Simulation summary

Sm2SbSi6N11 (space group P4bm), (111) surface; r2SCAN (remark: perhaps lowered by a distortion); specific surface energy 1.48 J/m²
ordered Cd0.5Zn0.5Sb1.5As0.5(100) slab (space group P21/c); r2SCAN; specific surface energy 0.29 J/m²
(SF3)(BF4) (space group P23), (100) surface; r2SCAN+rVV10; specific surface energy 0.06 J/m²
PdSiS3(10-1) slab (space group C2/m); r2SCAN+rVV10; specific surface energy 0.18 J/m²
Zn2CdBeP4(001) slab (space group P21); r2SCAN; specific surface energy 0.65 J/m²
ordered ZnZr0.75Ti0.25N2(02-21) slab (space group P3m1); r2SCAN (remark: may be polar); specific surface energy 1.37 J/m²
ThPd6O8(211) slab (space group Fm-3m); r2SCAN; specific surface energy 1.42 J/m²
Ag4SbPS6(111) slab (space group Cm); r2SCAN; specific surface energy 0.21 J/m²
Cd4N2Se(123) slab (space group I-4); r2SCAN; specific surface energy 0.39 J/m²
ordered MgSe0.5S0.5(201) slab (space group P-4m2); r2SCAN; specific surface energy 0.76 J/m²
pyrite-type MnSe2(100) slab (space group Pa-3); r2SCAN; specific surface energy 0.35 J/m²
TlCs3SiTe4(100) slab (space group P-43n); r2SCAN+rVV10; specific surface energy 0.22 J/m²
V2MoSe (space group P4/nmm), (001) surface; r2SCAN; specific surface energy 0.07 J/m²
La2AlBr3 (space group P-3m1), (0001) surface; r2SCAN; specific surface energy 0.03 J/m²
BeKP3O9(001) slab (space group P212121), another cut; r2SCAN+rVV10; specific surface energy 0.57 J/m²
antifluorite K2O(110) slab; r2SCAN; specific surface energy 0.33 J/m²
Bi2SrO6(2-1-12) slab (space group P-31m); r2SCAN (remark: may be polar); specific surface energy 0.85 J/m²
V5S8(010) slab (space group C2/m); r2SCAN; specific surface energy 0.67 J/m²
HBO2 (space group Cc), (010) surface; r2SCAN; specific surface energy 0.29 J/m²
Y2Si3O3N4 (space group P-421m), (102) surface; r2SCAN; specific surface energy 1.83 J/m²
Be2PdSe3 (space group P42/mmc), (100) surface; r2SCAN (remark: may be polar); specific surface energy 0.80 J/m²
CoNi (space group R-3m), (01-15) surface; r2SCAN; specific surface energy 2.54 J/m²
LaSrKTe7(010) slab (space group Cmcm); r2SCAN+rVV10; specific surface energy 0.17 J/m²
NiCoB2(001) slab (space group Amm2); r2SCAN; specific surface energy 2.29 J/m²